Simulation summary

Q: What does r2SCAN+SOC give for Pt2Zn4AlSi [P-6m2, hexagonal]?
A: The heat of formation is -0.47 eV per atom.

Q: What does HSE06 give for Mg3VO4 [P2/c] (-3.6% biaxial strain in the (100) plane) (remark: doubtful: two programs disagree under PBEsol)?
A: The strain energy Es is 31.02 meV/atom.

Task: estimate the rVV10 result for NbWSSe3 [P3m1, trigonal].
Answer: N(E) within ~0.2 eV of EF 0.491 states/eV per atom

Task: estimate the N12 result for LiNbO3-type magnesium metasilicate.
Answer: heat of formation -2.66 eV per atom
When Mg2Si2O6 (enstatite, Pbca) is measured, the formation enthalpy is -3089.4 kJ/mol (298 K).

Q: What does SevenNet-l3i5 (machine-learned potential) give for Ba2SrZn3O6 [C2]?
A: The bulk elastic modulus is 84 GPa.

Task: estimate the vdW-DF-cx result for CaNiAgSi2 [F222].
Answer: N(E) within ~0.4 eV of EF 0.525 states/eV per atom

Task: estimate the r2SCAN result for YSeO3F [P21/m] (+0.75% uniaxial strain along [100]).
Answer: d_max from Y to its first coordination shell 2.398 Å and average lateral strain -0.164 %

Q: What does HSE12s give for IrCu2Al [F-43m, cubic]?
A: The average volume per atom is 12.9 Å³ per atom.

Q: What does r2SCAN give for Rb4I3BrF4 [Amm2, orthorhombic]?
A: The hole effective mass mh* harmonically averaged over directions is 1.304 mₑ, the maximum zone-centre phonon frequency ω_max of the modelled cell is 266.2 cm-1 and the enthalpy of mixing ΔH_mix from the I4/mmm end members RbBrF and RbIF is -5.874 meV/atom.

Task: estimate the HISS+SOC result for LaScNi2Ga2 [P-3m1, trigonal] (constrained to the LaScNi2Sn2 lattice) (remark: doubtful: a control may not isolate what it is meant to, or may not be quite as described).
Answer: N(E) within ~0.2 eV of EF 0.411 states/eV per atom

Task: estimate the SevenNet-l3i5 (machine-learned potential) result for Cu2CaGeS2Te2 [Fmm2, orthorhombic] (remark: without LO-TO splitting).
Answer: top zone-centre optical mode 313 cm-1

Q: What does DD-PBE0 give for Ag2CdSiSe3Te [Cm, monoclinic] (+3% biaxial strain parallel to (100))?
A: The theoretical band gap is 0.95 eV.

Task: estimate the r2SCAN result for Mg2ZnCd3S2Se4 [P1].
Answer: effective mass of electrons 0.18 mₑ

Task: estimate the PBEsol result for Cu2HgZrSe2Te2 [Fmm2, orthorhombic] (+1% biaxial strain parallel to (100)).
Answer: average volume per atom 26.6 Å³ per atom

Task: estimate the WC result for Sr2Mg2SiGe [Pmc2_1, orthorhombic].
Answer: heat of formation -0.57 eV per atom

Q: What does r2SCAN+rVV10 give for TiPdP [P-62m, hexagonal] (constrained to the ScPdP lattice)?
A: The N(E) within ~0.2 eV of EF is 0.899 states/eV per atom.